Calculated properties

| formula | space group | system | functional | remark | result |
|---|---|---|---|---|---|
| wz-GaN:Li,Si with 12.5% Li and 25% Si as percentages of all cation sites | - | σ = 0, single SQS configuration, Ga30Si12Li6N48 | r²SCAN+rVV10 | the same calculation in HSE06 missed its lab check | theoretical band gap E_g (counting any defect levels) 1.80 eV |
| Au substitutional at the W site of freestanding single-layer 2H-WS2 | - | - | HSE06 hybrid DFT | - | equilibrium charge state at midgap 0.00 e; highest thermodynamically stable charge state 1 e; lower end of the range of stable charges -1 e |
| gaseous AlH2(NMe3) | - | name: dihydrido(trimethylamine)aluminium | ωB97M-V//ωB97X-D3(BJ) | - | proportion of Al 3p character in the vertically ionised molecular orbital 62 %; proportion of Al 3s character in the vertically ionised molecular orbital 19 %; proportion of H 1s character in the vertically ionised molecular orbital 10 %; proportion of the orbital losing an electron on vertical ionization that is not described by the free atoms' occupied shells 7 %; RMS radius of the orbital vacated by vertical ionization 1.8 Å |
| isolated neutral Cu–Sb diatomic system | - | best candidate found for the electronic ground state | scalar-relativistic r²SCAN | - | HOMO eigenvalue at an interatomic distance of 0.3 Å -2.88 eV; HOMO eigenvalue at an interatomic distance of 0.35 Å -2.33 eV; HOMO eigenvalue at an interatomic distance of 0.4 Å -2.68 eV; HOMO eigenvalue at an interatomic distance of 0.45 Å -7.29 eV; HOMO eigenvalue at an interatomic distance of 0.5 Å -7.04 eV; HOMO eigenvalue at an interatomic distance of 0.6 Å -6.51 eV |
| dissociative electron ionisation of an isolated HfOF molecule into HfO⁺, atomic fluorine and 2 outgoing electrons | - | - | ωB97M-V//ωB97X-D3(BJ) | not checked against measurements | thermodynamic threshold (T = 0 K) 13.69 eV |
| polar orthorhombic Hf0.5Zr0.5O2 (space group 29) with cation-site Y at 6.25% and compensating O vacancies on 1.56% of the O sublattice | - | (111) epitaxial film, biaxial strain of -2%, alloy modelled by one Hf15Zr15Y2O63 SQS, spatially uniform switching by oxygen transit through the metal planes, via Pbcm | DFT (PBEsol) | the same calculation in r2SCAN+rVV10 missed its lab check; real films switch at far lower fields | intrinsic coercive field for forward switching, from the steepest slope of the energy path 16.3 MV/cm; homogeneous-switching coercive field from the path's steepest slope, backward 15.1 MV/cm |
| gas-phase dissociative electron attachment e⁻ + SnCpMe3 → SnMe3 + Cp⁻ | - | - | PBE0-D3(BJ)//ωB97X-D3(BJ) | not checked against measurements | thermodynamic threshold (T = 0 K) 0.66 eV |
| gas-phase reaction ScCp2(tBu) → ScCp2 + tBu | - | - | r²SCAN-D4//PBE0-D3(BJ) | not checked against measurements | bond dissociation enthalpy, ΔH_298 182.9 kJ mol⁻¹ |
| Al(C2H5)3* on Al–Ni-terminated NiAl(110) with 3.0 preadsorbed Cp groups per nm² | - | cell cross-section 1.64 nm^2 | r²SCAN+rVV10//rev-vdW-DF2 | the same calculation in rev-vdW-DF2 missed its lab check on clean surfaces | adsorbate binding energy (negative = attractive) -1.07 eV |
| anatase TiO2 | I41/amd | Cu_Ti center, charge -1, spin 1, about D2d symmetry, nucleus: O with 2 Ti at 1.88 to 1.94 Å and 1 Cu at 1.96 Å, 1.96 Å from the atom with the most spin, mean of 4 alike | HSE06 hybrid DFT | - | ¹⁷O hyperfine coupling (A_xx + A_yy + A_zz)/3 -34.9 MHz; uniaxial hyperfine constant b of the oxygen-17 nucleus (A∥ = a + 2b) -10.0 MHz; ¹⁷O nuclear quadrupole coupling e²Qq/h -3.45 MHz; EFG asymmetry parameter η 0.23; Voronoi spin population of the atom 0.116 electrons; integrated s spin density inside the atomic PAW sphere 0.009 electrons |
| SiO2(101) surface (α-cristobalite) bearing 4.9 OH/nm² as single silanols | - | reaction O-Hf(NEtMe)3* + MeNH2 → O-Hf(NHMe)(NEtMe)2* + HNEtMe (co-reactant's ligand exchange; following O-H* + Hf(NEtMe)4 → O-Hf(NEtMe)3* + HNEtMe; the grafted Hf is bonded to one O and one OH of the surface), periodic surface cell, 1.63 nm² | ωB97M-V//r²SCAN+rVV10 | not checked against measurements; other bonds change too | reaction energy after desorption of the gaseous product, relative to the separated reactants -1.20 eV; E(adsorbed products) − E(separated reactants), before desorption -0.74 eV |
| Ta(NH3)F4* dissociation to Ta(NH2)F4* + H* over ε-TaN(10-11) with N termination | - | - | RPBE//rev-vdW-DF2 | this method puts whole depositions too far uphill | reaction energy with each species adsorbed separately -0.96 eV |
| gas-phase reaction SiMe3(NHSiMe3) + HF → SiMe3F + SiMe3(NH2) | - | - | PBE0-D3(BJ) | not checked against measurements | 298 K reaction enthalpy -73.8 kJ mol⁻¹; reaction entropy at a temperature of 298 K and a pressure of 1 bar 34 J/(mol K) |
| amorphous oxide with a metal composition of In:Ga:Zn = 4:2:3 | - | In atom (bonded to 5 O; to 6 O without the defect; 2.52 Å from the defect) at an O vacancy (charge +2; the missing O was bonded to 1 In, 1 Ga and 1 Zn; nearest metals Zn at 2.0 Å, Ga at 2.5 Å, In at 2.5 Å, Zn at 3.2 Å and Ga at 3.6 Å) | r2SCAN meta-GGA | such values missed their lab check, which had only other elements; a learned potential made the glass | ¹¹⁵In nuclear quadrupole coupling constant (C_Q) 200 MHz; EFG asymmetry parameter η 0.57 |
| Cl on a Ru site at the Σ9 (221)[1-10] symmetric tilt grain boundary of CsCl-structured RuAl | - | A = 0.80 nm² per solute | r2SCAN meta-GGA | not checked against measurements; the solute relaxes over 1 Å off that site | segregation energy at the most stable site, relative to a substitutional site in bulk RuAl (negative = favorable segregation) -1.84 eV |
| 4H-SiC | - | N_i-C_i pair, 4H polytype, charge 0, spin 1/2, about C1 symmetry, nucleus: N with 1 C at 1.43 Å and 2 Si at 1.65 to 1.72 Å, part of the defect, 2.22 Å from the atom with the most spin | r²SCAN on HSE06 geometries | this charge is never the stable one; the sign means little, as η is near 1 | ¹⁴N quadrupole coupling constant e²qQ/h 2.93 MHz |
| a-Al2O3 with a surface OH coverage of 7.2 per nm² | - | dichlorodimethylsilane adsorbed, simulation cell cross-section 1.11 nm² | transition-state theory on optB88-vdW//r²SCAN+rVV10 | not checked against measurements; one patch of a glass that a learned potential made; the slab has a lower form | E_a(molecular desorption, 250 °C) in the Arrhenius rate law 0.89 eV; log10 of the rate coefficient for molecular desorption in s⁻¹ at 150 °C 7.2; log10 of the rate coefficient for molecular desorption in s⁻¹ at 250 °C 9.3; log10 of the rate coefficient for molecular desorption in s⁻¹ at 350 °C 10.6; log10 of the rate coefficient for molecular desorption in s⁻¹ at 450 °C 11.6 |
| cyclic CH2CH2CH2CH2CH adsorbed on Si-terminated TaSi2(10-12) | - | - | rev-vdW-DF2 | - | shortest C-Si distance (adsorbate C, surface Si) 1.94 Å; shortest C-Ta distance (adsorbate C, surface Ta) 2.71 Å; shortest H-Ta distance (adsorbate H, surface Ta) 2.09 Å; C–H bond length in the adsorbate 1.15 Å; longest C-C bond length in the adsorbate 1.57 Å |
| Si(111) with one F on each top Si atom | - | etch step (*Si)3Si• + HBr(g) → (*Si)3SiBr + H(g) (the dangling bond taking Br from HBr), 1.15 nm^2 surface supercell | transition-state theory on rev-vdW-DF2//r²SCAN+rVV10 | r2SCAN+rVV10 missed its lab check on barriers; semilocal DFT tends to lower or remove radicals' barriers | log10 of the rate in s⁻¹ at which a free site reacts over the barrier with the gas at 1 Torr, 25 °C -1.0; log10 of the rate in s⁻¹ at which a free site reacts over the barrier with the gas at 1 Torr, 250 °C 1.2; log10 of the rate in s⁻¹ at which a free site reacts over the barrier with the gas at 1 Torr, 600 °C 2.6; log10 of the rate constant (s⁻¹) from the adsorbed state at 25 °C 4.0; log10 of the rate constant (s⁻¹) from the adsorbed state at 250 °C 8.0; log10 of the rate constant (s⁻¹) from the adsorbed state at 600 °C 10.1 |
| interstitial H near the interface of Si3N4 on the polar faces of GaN | - | 0.0 Å into the amorphous Si3N4 from interface 2, the N face, (000-1), of GaN against Si3N4, bonded to 1 N at charge +1, bonded to 1 N at charge -1 | HSE06 hybrid DFT | one site in one model; one charge is only metastable; the defect moves or rebonds away from this site; the H stays a proton, with its electrons on the stack's own atoms; this method missed its lab check; includes rebonding | vertical trap level above E_V of GaN, charge state 0 → +1 1.48 eV; energy gained by relaxing the defect in charge state +1 from the geometry of charge state 0 1.77 eV; ΔQ between the relaxed geometries of charge states +1 and 0 3.6 amu^½ Å |
| pristine AlN (10-10) facet | - | surface Al atom (bonded to 3 N, and to C of the adsorbate; 0.1 Å below the adsorbate-free surface's top heavy atom) beside intact adsorbed MgCp2, adsorbed at a surface density of 1.08 × 10¹⁴ per cm² | PBEsol ΔSCF on r²SCAN+rVV10 geometries | its lab check passed, but had no case like this; partly dissociated, with a bond stretched by over 18% | Al 2p3/2 relative binding energy (substrate line set to zero) 0.78 eV |
| metal-to-metal interface of bcc W(001) with an interfacial O dose of 14.9 × 10¹⁴ at/cm² | - | written bottom/top, parallel close-packed rows | PBEsol + SOC + Landauer transport | the same calculation in r2SCAN missed its lab check on sharp joins of pure metals; an idealized interface | specific resistance 4.05 fΩ m²; ⟨R⟩, average electron reflection probability 76.8 %; Landauer conductance divided by cross-sectional area 0.1899 ×10¹⁵ S/m² |
| InAs | F-43m | As vacancy at the (111) coherent twin boundary, rotational twin, charge state +1 | PBEsol on r²SCAN geometries | not checked against measurements; the reference site may not be converged | dopant segregation energy at the site closest to the fault plane, taken from the side of the polar fault with the lower dopant energy, negative values meaning segregation is favored -0.043 eV |
| cubic In2O3 | - | Li_In center, charge -1, spin 1/2, on the In site with 6 O at a mean 2.19 Å, about C1 symmetry, nucleus: Li with 3 O at 1.92 to 2.33 Å, part of the defect, 2.78 Å from the atom with the most spin | r²SCAN on HSE06 geometries | this charge is never the stable one | contact hyperfine coupling to the lithium-7 nucleus -2.72 MHz; dipolar HFCC A_dip of ⁷Li (A∥ = A_iso + 2A_dip) 1.14 MHz; ⁷Li quadrupole coupling constant (QCC) -0.16 MHz; Voronoi spin population of the atom -0.002 electrons |